Q: What does rev-vdW-DF2//r2SCAN+rVV10 give for the reaction O-Ga(NMe2)2* + H2O → O-Ga(NMe2)(OH)* + HNMe2 (co-reactant's ligand exchange; following O-H* + Ga(NMe2)3 → O-Ga(NMe2)2* + HNMe2; the grafted Ga is bonded to one O and one OH of the surface) on OH-terminated β-Ga$_2$O$_3$(010) with 5.8 terminal OH/nm² plus 5.8 bridging OH/nm² (1.37 nm² simulation cell) (remark: not checked against measurements; other bonds change too)?
A: The overall reaction energy, from separated reactants to separated products is 0.03 eV and the desorption energy of the gaseous product is 0.73 eV.

Q: What does RPBE on rescaled rev-vdW-DF2 geometries give for H in-diffusion at Rh(211) (stepped surface) (1.4 hydrogen atoms nm⁻², surface to subsurface (depth ≤ 2.15 Å), most stable site in each region) (remark: the same calculation in rev-vdW-DF2 missed its lab check)?
A: The overall barrier height excluding zero-point energy is 0.81 eV.

Q: What does PW6B95-D3(BJ)//ωB97X-D3(BJ) give for vapor-phase SiHCl insertion into a bond of TiCl$_4$ producing Ti(SiHCl$_2$)Cl$_3$ (remark: the same calculation in ωB97M-V missed its lab check on transition metals' reaction enthalpies)?
A: The molar reaction enthalpy Δ$_r$H at T = 298 K is -127.7 kJ/mol.

Q: What does r2SCAN on HSE06 geometries give for a pair made of carbon substituting for oxygen and chlorine substituting for oxygen in α-aluminum(III) oxide (space group R$\bar{3}$c, No. 167) (0 charge state, S = 1/2, symmetry close to C1)?
A: The sum of Al atomic spin populations is 0.09 electrons, the sum of C atomic spin populations is 0.74 electrons, the sum of Cl atomic spin populations is 0.06 electrons and the sum of O atomic spin populations is 0.12 electrons.

Q: What does HSE06 on r2SCAN geometries give for N_Si at the (111) intrinsic stacking fault in elemental silicon (space group Fd$\bar{3}$m, No. 227) (defect charge 0, associated charge carrier included, high-doping limit) (remark: not checked against measurements)?
A: The segregation energy at the site closest to the fault plane (negative = bound) is -0.070 eV.

Q: What does B3LYP-D4/C-PCM give for the aqueous cleavage of the Ge-Ge bond of GeH3-GeH3 (a cluster model of germanium) by HF2⁻ with NH4⁺ (3 extra explicit H2O, [preassociated etchant] = 1 M, direct route, no adduct) (remark: this method missed its lab check; ωB97M-V's barriers for Ge and SiGe are far above those from measured etch rates)?
A: The increase in Gibbs energy at 25 °C across the pair of points setting the barrier in ωB97M-V is 156.3 kJ/mol.

Task: estimate the HSE06 ΔSCF on r2SCAN+rVV10 geometries result for an N atom (in C7H14HfN3; bonded to 2 C and Hf; accepting an H bond from N) of the adsorbed product of the step N-Hf(C5H5)(NMe2)2* + N2H4 → N-Hf(C5H5)(NMe2)(NHNH2)* + HNMe2 (earlier: HfCp(NMe2)3 binds at N-H and loses NMe2 as HNMe2) on (0001)-oriented β-Si$_3$N$_4$ with surface concentrations of 6.0 × 10¹⁴ NH$_2$/cm² and 6.0 × 10¹⁴ NH/cm² (adsorbed at a surface density of 0.67 × 10¹⁴ per cm²) (remark: not checked against measurements; the product may have lower forms).
Answer: N 1s core-level shift (CLS) vs. N bonded to 2 C and Hf in gas-phase CpHf(NMe2)3, averaged over 3 such atoms -1.21 eV

Q: What does r2SCAN+rVV10 give for a C atom (bonded to 3 H and C; one of 6 alike) of intact adsorbed Al(iPr)3 on low-cristobalite SiO$_2$ (101) facet terminated by single silanols at 4.9/nm² (adsorbed at a surface density of 0.61 × 10¹⁴ per cm²)?
A: The length of the shortest carbon–hydrogen bond is 1.09 angstrom, the longest C–H bond length is 1.10 angstrom, the bond length d(C-C) is 1.53 angstrom and the vertical offset Δz from the highest non-H atom of the pre-adsorption surface is 1.2 angstrom.

Task: estimate the HSE06 result for a pair made of scandium substituting for hafnium and tantalum substituting for hafnium in monoclinic hafnium(IV) oxide (charge +1, spin 1/2, about C1 symmetry, nucleus: O with 2 Hf at 2.03 to 2.11 Å and 1 Sc at 2.05 Å, 2.77 Å from the atom with the most spin).
Answer: isotropic part of the ¹⁷O hyperfine tensor -6.35 MHz, axial component of the ¹⁷O hyperfine tensor, (A∥ − A$_{iso}$)/2 -6.22 MHz, ¹⁷O quadrupole coupling constant 0.72 MHz, η 0.46, Voronoi spin population of the atom 0.035 electrons and integrated s spin density inside the atomic PAW sphere 0.001 electrons

Task: estimate the r2SCAN+rVV10 result for one phosphorus atom adsorbed on a 1T-phase ZrS$_2$ monolayer (remark: not checked against measurements).
Answer: ΔE$_{ads}$ from the free atom (negative = exothermic) -1.456 eV

Q: What does r²SCAN give for an O atom (bonded to 2 Ga and 1 Zn; 3.97 Å from the defect) at interstitial H (charge -1; as a hydroxyl; nearest metals Zn at 2.7 Å, Ga at 2.7 Å, Ga at 2.9 Å, In at 2.9 Å and Ga at 3.2 Å) in amorphous mixed oxide of indium, gallium and zinc in the atomic proportions 1:3:2 (remark: not checked against measurements; a learned potential made the glass; metals trap two of the electrons, and in HSE06 such forms are almost never as stable as charge +1; without the cell's charged background, about 0.2 eV higher per unit of positive charge; with the core hole its sign may differ)?
A: The O 1s binding energy shift in the initial-state approximation, relative to the O mean in the pristine film is 0.24 eV and the O 1s binding energy shift in the initial-state approximation, relative to the same atom without the defect is 0.01 eV.

Q: What does RPBE on r2SCAN geometries give for Pd impurity in tungsten monocarbide (space group P$\bar{6}$m2, No. 187) (chemical potentials bounded by the elemental phases or spontaneous vacancy formation, competing compounds not considered) (remark: not checked against measurements)?
A: The W-rich equilibrium activation enthalpy of interstitial diffusion, with its most stable site as the zero of energy is 9.23 eV and the C-rich equilibrium activation enthalpy of interstitial diffusion, with its most stable site as the zero of energy is 9.64 eV.